Computed values

crystal & space group & theory & net moment [μB/atom] \\
\hline
TiNb₂O & C2 & r2SCAN+rVV10 & 0.00 \\